Simulation summary

Crystal  Symmetry  Theory  Median optical transition energy [eV]
RbNa2CuSe2  I4mm  GGA-PBEsol  5.027